DFT results

## alpha-silver gallate, temperature: 300, doping: 20
scattering in proportion to the density of states in r²SCAN with spin-orbit coupling results
Seebeck coefficient with 10²⁰ electrons per cm³ at 300 K, with scattering in proportion to the density of states: -30 μV/K
Seebeck coefficient with 10²⁰ holes per cm³ at 300 K, with scattering in proportion to the density of states: 253 μV/K